Calculated properties

Formula, Case, Theory, Remark, "Bottleneck energy of the easiest permeation path through the glass, relative to the permeant in vacuum [eV]", "Overall diffusion barrier along the optimal minimum-energy path (MEP) through the glass, referenced to the lowest-energy site [eV]"
densified vitreous SiO2, "one triplet O2 molecule, permeation bottleneck of one glass cell, within a ring comprising 7 silicon and 7 oxygen atoms, nearest atom of the undisturbed matrix 1.87 Å from the centre, shortest contact 2.36 Å, O to O", r2SCAN on r2SCAN+rVV10 geometries, not checked against measurements; the glass is a bond-switching model; the search can miss sites where the gas takes an electron or reacts, 2.18, 1.85